DFT results

MgZnGa6 [Fm-3m] | DFT (r2SCAN) | density: 6.08 g/cm³ | energy above competing phases: 108 meV/atom | cohesive energy: 2.48 eV/atom | states at Fermi level: 0.30 per eV per atom
rock-salt YTe [Fm-3m] | r2SCAN+rVV10 | density: 6.22 g/cm³ | energy above competing phases: 35 meV/atom | cohesive energy: 4.97 eV/atom | states at Fermi level: 0.56 per eV per atom
rhombohedral GeIr2Se3 [R-3, #148], without spin polarization | r2SCAN+rVV10 | density: 10.74 g/cm³ | cohesive energy: 4.86 eV/atom | states at Fermi level: 0.339 per eV per atom
antiperovskite Sc3AlC [Pm-3m, #221] | DFT (r2SCAN) | density: 3.16 g/cm³ | energy above competing phases: -146 meV/atom | states at Fermi level: 0.09 per eV per atom